First-principles data

Y2Se (P-3m1); DFT-r2SCAN; volume: 28.0 Å³ per atom
ThNi2Zn3 (P6/mmm), element: Zn; PBEsol, harmonic; lowest optical phonon at Γ (negative if imaginary) by PBEsol: 108 cm⁻¹; highest phonon at Γ without the LO shift by PBEsol: 273 cm⁻¹; lowest phonon among the waves that double the cell (negative if imaginary) by PBEsol: 76 cm⁻¹; most imaginary phonon (negative, or 0 if there is none) by PBEsol: 0 cm⁻¹; top of the phonon spectrum by PBEsol: 287 cm⁻¹; mean phonon frequency by PBEsol: 143 cm⁻¹
LuAlF$_{6}$ (No. 11); DFT-r2SCAN; volume: 10.9 Å³ per atom
LaAgGeS4 (Ama2); r²SCAN+rVV10; magnetic moment: 0.00 μB per atom
Sc$_{2}$Nb$_{2}$C$_{3}$ (No. 166); r²SCAN+rVV10; spin polarisation of the current, negative for the minority spin: 0.0 %; root-mean-square Fermi velocity: 5.29 10⁵ m/s; lowest plasma frequency of any direction: 2.19 eV; resistivity times mean free path: 23.5 10⁻¹⁶ Ω m²; resistivity times mean free path, along the best axis: 18.4 10⁻¹⁶ Ω m²; resistivity times mean free path, along the worst axis: 53.0 10⁻¹⁶ Ω m²
Li$_{2}$IrIn (No. 216); DFT-r2SCAN; magnetic moment: 0.00 μB per atom
AgSnSeI (No. 156); DFT-HSE06; calculated band gap: 1.93 eV
Zr$_{3}$Bi$_{2}$Sb (No. 63); r²SCAN+rVV10, from the optical spectrum; plasma energy of the free electrons: 2.33 eV
WOBr$_{3}$ (No. 71); derived from perturbation theory for the dielectric response (r²SCAN); largest principal refractive index: 2.82; largest principal Born charge of W: 11.73 e
Ti2Nb2CuGe (F222); DFT-PBEsol; magnetic moment: 0.00 μB per atom
WAs$_{2}$ (No. 12); r²SCAN+rVV10; density: 10.96 g/cm³; energy above competing phases: 4 meV/atom; cohesive energy: 4.93 eV/atom; states at Fermi level: 0.34 per eV per atom
NaNH$_{2}$ (No. 15); r²SCAN+D3; calculated band gap: 2.35 eV